HSE12s predicts that the Co₃PtNi₂(100) surface in #12 (11.4 Å thick) (remark: doubtful: it includes the strain energy of another functional's geometry) has a surface energy per unit area of 1.4 J/m².
PET-OMAD-S (machine-learned potential) predicts that strontium incorporated on the potassium sublattice in KNaNb₂O₆ in #6 (1 of 4 replaced) has a substitution energy of -2.4 eV.
hybrid DFT (HSE06) predicts that a neutral molybdenum-on-aluminum antisite (site 5 of 5) in Mo₂NiAl₉ in #1 (36-atom host supercell, chemical potentials taken from the elemental phases) (remark: doubtful: it includes the strain energy of another functional's geometry) has a defect formation enthalpy ΔHf of 0.6 eV.
DSH gives Ag₆TaNbTe₈ in #115 a calculated width of the largest electronic gap close to EF of 2.095 eV and a calculated HOMO-LUMO energy gap ΔEHL of 2.095 eV.
DFT (r2SCAN) gives the (100) surface of CsCuF3 in I4/mcm (6.5 Å film) an average nearest-neighbor distance of 2.063 Å, a vertical distance between the film's topmost and bottommost nuclei of 5.407 Å and a smallest interatomic separation of 1.808 Å.
DFT (r2SCAN) gives Sc substituting for Sr (site 1 of 2) in α-SrSiO3 in C2/c (1 in 6) a substitution energy of 2.3 eV.
hybrid DFT (HSE06) predicts that neutral fluorine at an interstitial site in SrCu₂B₂O₆ in #140 (simulation box of 44 atoms) (remark: not the ground state; doubtful) has a calculated width of the largest electronic gap close to EF of 1.612 eV.
r²SCAN+SOC gives the (111) surface of NbRh3 in Pm-3m (8.9 Å film) a density of electronic states g(E) within roughly 0.2 eV on either side of the Fermi level of 1.007 states/eV per atom.